Simulation summary

| Crystal | Space group | System | Method | Remark | Calculated bandgap energy [eV] |
|---|---|---|---|---|---|
| ordered Ba0.5Ca0.5O | R-3m, No. 166 | - | DFT-r2SCAN | - | 2.93 |
| ZnAl2O7B2 | R32, No. 155 | - | DFT-HSE06 | - | 6.00 |
| Nd3CuAl5 intermetallic | Amm2, No. 38 | non-spin-polarized | DFT-r2SCAN | 4f levels left out | 0.00 |
| ThGeSi | I-4m2, No. 119 | non-spin-polarized | r2SCAN+rVV10 | - | 0.00 |